Calculated properties

HSE06 ΔSCF on r²SCAN+rVV10 geometries predicts that an N atom (in a molecule with no bond to the surface; bonded to 2 H and C; accepting an H bond from O) of intact adsorbed aniline on amorphous SiO2 with 4.1 OH per nm² (coverage 0.69 per nm²) (remark: not checked against measurements; one small patch, and a learned potential made the glass; the surface is metastable, as it has a lower form) has a core-level N 1s binding-energy shift (relative to N bonded to 2 H and C in gaseous aniline) of 0.02 eV.

PBEsol ΔSCF on r²SCAN+rVV10 geometries predicts that an N atom (in C8H25N4Sn; bonded to H, 2 C and Sn; donating an H bond to O) of reacted Sn(NMe2)4 (turned into C8H25N4Sn (with H from the slab, on Hf and O)) on amorphous HfO2 with a surface OH density of 6.7 nm⁻² (surface concentration Γ = 0.84 nm⁻²) (remark: not checked against measurements; one small patch, and a learned potential made the glass; other products may be lower) has a core-level N 1s binding-energy shift (relative to N bonded to 2 C and Sn in gaseous Sn(NMe2)4) of 0.92 eV.

PBEsol ΔSCF on r²SCAN geometries predicts that Ti on the Si site (TiSi) in beta-Si3N4 (charge 0, atom: N with 2 Si at 1.71 Å and 1 Ti at 1.88 Å, 1.9 Å from the defect) (remark: such values missed their lab check) has a core-level N 1s binding-energy shift (relative to the same site in the perfect crystal) of -0.58 eV and a core-level N 1s binding-energy shift (relative to the mean over N's sites in the perfect crystal) of -0.86 eV.

r²SCAN ΔSCF on HSE06 geometries gives an N atom (bonded to 3 Si at 1.72 to 1.93 Å; 1.9 Å from the defect's centre; 1.3 Å into the amorphous Si3N4 from the interface) at a Si dangling bond (backed by three N) (charge -1; 2.3 Å into the amorphous Si3N4 from the interface) in a stack of SiO2 on Si3N4 (model 2) (remark: atoms' shifts narrowly missed their lab check; one small model of the interface) a core-level N 1s binding-energy shift (relative to the same atom without the defect) of -1.47 eV.

r²SCAN ΔSCF gives the P-N pair (P(N)–N(i)) in hexagonal GaN (charge -1, atom: N with 1 P at 1.69 Å and 3 Ga at 1.83 to 2.08 Å, part of the defect) (remark: such values missed their lab check) a core-level N 1s binding-energy shift (relative to the perfect crystal) of -1.63 eV, an initial-state part of the N 1s shift (relative to the perfect crystal) of -1.80 eV and a final-state (screening) part of the N 1s shift (relative to the perfect crystal) of 0.17 eV.

RPBE ΔSCF on r²SCAN+rVV10 geometries predicts that an N atom (in NH2; bonded to 2 H, and to 2 Ru of the surface) of the adsorbed product of the step NH3 → NH2* + H* (NH3 dissociates at a bond to H) on Ru(0001) surface with a 1/4 ML p(2×2) oxygen adlayer in hcp hollow sites (surface concentration Γ = 0.99 nm⁻²) (remark: not checked against measurements; the product may have lower forms) has a core-level N 1s binding-energy shift (relative to N bonded to 3 H in gaseous NH3, after adding the adsorbate-free surface's work function) of -2.48 eV.

PBEsol ΔSCF on r²SCAN+rVV10 geometries gives an N atom (in C12H30HfN3; bonded to 2 C and Hf; one of 3 alike) of the adsorbed product of the step O-H* + Hf(NEt2)4 → O-Hf(NEt2)3* + HNEt2 on hydroxylated α-Al2O3(0001), with 15.3 bridging OH per nm² (coverage 0.73 per nm²) (remark: not checked against measurements; the product may have lower forms) a core-level N 1s binding-energy shift (relative to N bonded to 2 C and Hf in gaseous Hf(NEt2)4) of -1.36 eV.

PBEsol ΔSCF on r²SCAN+rVV10 geometries predicts that an N atom (bonded to H and 2 Si) of intact adsorbed SiMe3(NHSiMe3) on pristine (001) facet of C54-type TiSi2 (surface concentration Γ = 0.64 nm⁻²) (remark: not checked against measurements; the thin slab distorts; the surface is metastable, as it has a lower form; a bond of the surface opens; the hole is probably overscreened in this small cell) has a core-level N 1s binding-energy shift (relative to N bonded to H and 2 Si in gaseous SiMe3(NHSiMe3), after adding the adsorbate-free surface's work function) of -0.57 eV.

RPBE ΔSCF on r²SCAN+rVV10 geometries gives an N atom (bonded to 2 C and Zr, and to Ti of the surface; N-C 1.46 to 1.47 Å, N-Zr 2.33 Å, N-surface Ti 2.26 Å; one of 2 alike) of intact adsorbed ZrCp(NMe2)3 on bare TiN(100) surface (surface concentration Γ = 0.86 nm⁻²) (remark: not checked against measurements; the hole is probably overscreened in this small cell) a core-level N 1s binding-energy shift (relative to N bonded to 2 C and Zr in gaseous ZrCp(NMe2)3, after adding the adsorbate-free surface's work function) of -1.24 eV.

HSE06 ΔSCF on r²SCAN+rVV10 geometries predicts that an N atom (bonded to O and Co, and to Si of the surface) of intact adsorbed Co(CO)3(NO) on clean Si(100)-p(2×2) surface with asymmetric dimers (surface concentration Γ = 0.85 nm⁻²) (remark: not checked against measurements; less sure, as electrons probably drifted into a level that the hole pulls down) has a core-level N 1s binding-energy shift (relative to N bonded to O and Co in gaseous Co(CO)3(NO)) of -5.71 eV.

r²SCAN ΔSCF on r²SCAN+rVV10 geometries gives an N atom (bonded to 2 C and In, and to Zn of the surface) of intact adsorbed In(NMe2)3 on bare amorphous InGaZnO4 (coverage 0.86 per nm²) (remark: not checked against measurements; one small patch, and a learned potential made the glass) a core-level N 1s binding-energy shift (relative to N bonded to 2 C and In in gaseous In(NMe2)3) of 1.17 eV, an initial-state part of the N 1s shift (relative to N bonded to 2 C and In in gaseous In(NMe2)3) of 2.35 eV and a final-state (screening) part of the N 1s shift (relative to N bonded to 2 C and In in gaseous In(NMe2)3) of -1.18 eV.

PBEsol ΔSCF on r²SCAN+rVV10 geometries predicts that an N atom (bonded to 2 C and Hf, and to Ru of the surface; one of 2 alike) of intact adsorbed HfCp(NMe2)3 on bare RuAl(110) surface (surface concentration Γ = 1.00 nm⁻²) (remark: not checked against measurements; partly dissociated, with a bond stretched by over 18%; at best metastable, as a reacted form is lower) has a core-level N 1s binding-energy shift (relative to N bonded to 2 C and Hf in gaseous HfCp(NMe2)3, after adding the adsorbate-free surface's work function) of 0.35 eV.